Simulation summary

| Formula | Space group | Case | Method | Remark | Result |
|---|---|---|---|---|---|
| TaN | P-6m2 | P trapped at a vacancy of Ta, P next to 2 N | DFT (r2SCAN) | - | shortest P-N interatomic distance 1.94 Å; d(P–V_Ta) with the vacancy at the nearest ideal Ta site 0.47 Å |
| zinc blende Al0.67Sc0.33N with Si on 8.33% of the cation sites and C on 8.33% of the anion sites | - | stress-free, one quasi-random Al28Sc16Si4C4N44 cell | DFT (LDA) | not checked against measurements | ΔE vs. wurtzite (B4) 104.7 meV per formula unit |
| Cl-decorated N vacancy close to the interface of Si₂N₂O on Si(001) | - | 0.2 Å into the Si from interface 1 | HISS | one site in one model; not checked against measurements | E_bind of Cl (isolated-atom reference, positive = stable against loss of the atom), same charge 0 with and without the atom 1.89 eV; energy required to remove Cl as a free atom with E_F at the bottom of the Si conduction band 1.56 eV |
| indium zinc oxide (amorphous, 2 In per 1 Zn) | - | O atom (bonded to 2 In and 1 Zn; 2.98 Å from the defect) at an O vacancy holding one H (charge -1; as H on metal; the missing O was bonded to 3 In; nearest metals In at 1.7 Å, In at 2.3 Å, In at 2.5 Å, In at 3.0 Å and In at 3.0 Å) | LAK on r²SCAN geometries | such values missed their lab check; a learned potential made the glass; the structure isn't a minimum in HSE06; it may ionize in a larger cell; metals trap two of the electrons, and in HSE06 such forms are almost never as stable as charge +1 | ¹⁷O quadrupolar coupling constant C_Q 4.23 MHz |
| β-Si₃N₄(0001) surface with 6.0 NH₂ and 6.0 NH groups per nm² | - | C atom (in C12H29N3Ta; bonded to 3 H and C; one of 7 alike) of the adsorbed product of the step N-H* + Ta(NtBu)(NEt2)3 → N-Ta(NtBu)(NEt2)2* + HNEt2, coverage 0.67 per nm² | PBEsol ΔSCF on r²SCAN+rVV10 geometries | its lab check passed, but had no case like this; the product may have lower forms | C 1s binding energy (referenced to the vacuum level of the adsorbate-free surface, calibrated to one measured line) 288.99 eV |
| interstitial Hf in amorphous TiB₂ | - | relaxed from the largest voids, mean over sites | PBEsol on r²SCAN geometries | the same calculation in r2SCAN missed its lab check; a learned potential made the glass; the glass settled further at some sites; other atoms move most in some hops; single hops understate the barrier to diffusion | energy barrier of the most facile single hop 2.35 eV; E_sol at the TS of the minimum-barrier hop (vs. bulk Hf) 1.73 eV |
| clean (111) surface of gold | - | band of the antisymmetric N-C stretch of CH3 bonded to N (mixed with the rock of CH3 bonded to N; one mode per cell) at the reacting site after the step SiMe3(NMe2) → SiMe3* + NMe2*, 1.2 nm² cell | r²SCAN+rVV10 | the real surface's full reconstruction is left out; the product may have lower forms | mean bond length ⟨r⟩ of the stretching bonds 1.461 Å; longitudinal interatomic force constant (Cartesian IFC) of the bond 18.6 eV/Å²; weight of the assigned motion in the band 68 % |
| alpha-quartz silica | - | complex formed by Si-site Ge and Si-site Zr, charge -1, spin 1/2, about C1 symmetry, nucleus: O with 1 Si at 1.61 Å, 1 Ge at 1.95 Å and 1 Zr at 2.57 Å, 1.95 Å from the atom with the most spin | DD-PBE0 on HSE06 geometries | a lower, rearranged state exists | ¹⁷O A_iso -139 MHz; anisotropic part b of the ¹⁷O hyperfine interaction (A∥ = a_iso + 2b) -24.3 MHz; ¹⁷O NQCC 3.96 MHz; local spin population from Voronoi analysis 0.153 electrons |
| ferroelectric orthorhombic hafnium oxide | - | complex formed by Hf-site Si and Hf-site Ti, charge +1, spin 1/2, about C1 symmetry, nucleus: O with 3 Hf at 2.00 to 2.23 Å, 2.79 Å from the atom with the most spin | DD-PBE0 on HSE06 geometries | a lower, rearranged state exists; the electron may be partly the host's own | ¹⁷O A_iso -6.52 MHz; anisotropic part b of the ¹⁷O hyperfine interaction (A∥ = a_iso + 2b) -6.34 MHz; ¹⁷O NQCC 1.82 MHz; local spin population from Voronoi analysis 0.035 electrons |
| polar orthorhombic (Pca21) Hf0.5Zr0.5O2 with Ba on 6.25% of the cation sites and Nb on 12.5% of the cation sites | - | stress-free, one quasi-random Hf13Zr13Nb4Ba2O64 cell, uniform polarization reversal through the tetragonal structure | DFT (r2SCAN) | not checked against measurements | transition-state energy for polarization switching, relative to the initial polar state 32.7 meV per formula unit; reaction energy of polarization switching, E_final − E_initial, without dopant rearrangement -24.4 meV per formula unit; half of the polarisation reversal 2P_s along the c-axis 48.9 μC cm⁻² |
| F-43m CdTe containing 9.0×10²⁰ cm⁻³ of Li_Cd defects (6.25% of Cd sites) | - | periodic array of neutral dopants, at the undoped r2SCAN+rVV10 lattice, no spin-orbit coupling | HSE06 on r²SCAN geometries | this method missed its lab check | calculated doping-induced band gap change between the host-like band edges 0.113 eV |
| Ga vacancy near the Al₂SiO₅/GaN(0001) interface | - | 3.5 Å into the GaN from interface 1, the Ga face, (0001), of GaN against Al2SiO5, at a site bonded to 4 N | TASK | one site in one model; includes a wider rearrangement of the stack; the same calculation in HSE06 missed its lab check | defect effective U parameter centered on charge state 0 -0.48 eV |
| reactant complex of the gas-phase ligand exchange Cu(dmap)2 + Al(CH3)2Cl → Cu(dmap)Cl + Al(dmap)(CH3)2 | - | doublet; dmap: 1-dimethylamino-2-propoxide | ωB97X-D3(BJ) | - | length of the Cu–O bond that is cleaved in the reaction 2.01 Å; Mayer bond order of the reaction's scissile Cu–O bond 0.85; length of the Al–Cl bond that is cleaved in the reaction 2.23 Å; Mayer bond order of the reaction's scissile Al–Cl bond 0.78; Cu–Cl distance (bond formed in the reaction) 2.65 Å; bond order (Mayer) of the Cu–Cl bond formed on going from reactants to products 0.28 |
| Cu-decorated Σ3(111)/[1-10] coherent twin GB in fcc-Al | - | substituting for Al, 1.21 solute atoms per nm² | PBEsol + Landauer transport | the same calculation in r2SCAN missed its lab check on pure metals' clean boundaries; the solute hardly binds there; the solute's site lies off the boundary plane; the functionals differ widely on the added resistance; may not be converged | solute-induced increase in specific grain boundary resistance -0.005 fΩ m²; specific resistance (resistance × area) 0.126 fΩ m²; mean probability of electron backscattering at the interface 15.7 %; Landauer conductance divided by cross-sectional area 1.241 ×10¹⁵ S/m² |
| SiMe3(NMe2) adsorbed on bare α-Al2O3(1-102) | - | coverage 0.82 per nm², intact | r²SCAN+rVV10 | - | d_min(N_ads-Al_surf) 2.06 Å; largest-magnitude change in Si-N bond length on adsorption (signed) 0.111 Å; largest-magnitude change in C-N bond length on adsorption (signed) 0.045 Å; largest-magnitude change in Si-C bond length on adsorption (signed) -0.013 Å |
| interstitial O at the Σ9 (221)[1-10] symmetric tilt grain boundary in diamond-cubic Si | - | charge 0, one solute atom per 1.33 nm² | DFT-PBEsol | not checked against measurements | segregation energy at the most stable site, relative to an interstitial site in bulk Si (negative = favorable segregation) -0.45 eV |
| Se substituting for Cu at the Σ5 (210)[001] symmetric tilt grain boundary in fcc Cu | - | one Se atom per 0.14 nm² of boundary, pulled along its normal at 0 K with the lateral lattice held, 30-site bicrystal 3.6 Å across at its narrowest with boundaries 12 Å apart, strain counted from the clean bicrystal's length, tension positive | DFT-PBEsol | a rearranged structure's, as it has already given way in part | normal stress σ_n (ε = 15%) 7.0 GPa; normal stress σ_n (ε = 18%) 9.6 GPa; normal stress σ_n (ε = 18.75%) 9.8 GPa |
| the reaction Mo(N(CH3)2)4* → Mo(CH3NCH2)(N(CH3)2)3* + H* on Mo/Si-terminated tetragonal MoSi2(110) | - | - | harmonic transition-state theory on rev-vdW-DF2 | this method missed its lab check on barriers | log10 k_fwd (s⁻¹) at 200 °C 8.0; log10 k_fwd (s⁻¹) at 300 °C 8.8; log10 k_fwd (s⁻¹) at 400 °C 9.5; log10(k_rev/s⁻¹) at 300 °C, per site at unit coverages 6.9; log10 of the reaction probability per incident gas molecule at 300 °C 0.0 |
| B4 zinc oxide | - | Zn-site Re, net spin 2 μB at charge +3 and 3 μB at charge +2 | HISS | this method missed its lab check | transition level ε(+3/+2) measured from the VBM 2.41 eV; transition level ε(+3/+2) measured down from the CBM 1.05 eV |
| monoclinic zirconia | #14 | Zr-site Pd, net spin 0 μB at charge 0 and 1 μB at charge -1 | HISS | such values missed their lab check | emission linewidth at 0 K for electron capture by the 0 charge state 0.67 eV |
| H interstitial in 3:1:2 (In:Mg:Zn) amorphous In-Mg-Zn oxide | - | charge +1, as a hydroxyl whose O is bonded to In at 2.14 Å, Mg at 2.15 Å, In at 2.22 Å, with the next O 2.29 Å from H | DFT (r2SCAN) | a learned potential made the glass; this method's wavenumbers just missed their lab check | harmonic O–H bond-stretching wavenumber 3702 cm-1; O-H bond length 0.968 Å; Bader charge of the hydrogen atom 0.55 e |
| vapor-phase protonolysis of Sc(N(CH₃)₂)3 with N₂H₄, yielding Sc(N(CH₃)₂)2(NH₂NH) + HN(CH₃)₂ | - | - | r²SCAN-D4//ωB97X-D3(BJ) | the same calculation in ωB97M-V missed its lab check on activation energies; the saddle lies below the separated products | enthalpy of the singlet transition state relative to the separated reactants at 298 K -87.1 kJ/mol |
| lone In adatom on TiN(111) with F filling all the sites that the next N layer would occupy | - | unreacted with the surface | RPBE | the same calculation in r2SCAN+rVV10 missed its lab check; an idealized termination | adsorption energy relative to the isolated gas-phase atom (positive = exothermic) 0.74 eV |
| amorphous oxide with a metal composition of In:Ga:Zn = 2:1:3 | - | O atom (bonded to 1 In and 4 Zn; 3.70 Å from the defect) at interstitial H (charge +1; as a hydroxyl; nearest metals Zn at 2.4 Å, Zn at 2.5 Å, Zn at 2.6 Å, Ga at 2.9 Å and Zn at 3.2 Å) | LAK on r²SCAN geometries | such values missed their lab check; a learned potential made the glass; includes a lasting rearrangement of the glass; the sign means little, as η is near 1 | ¹⁷O quadrupolar coupling constant C_Q 1.06 MHz |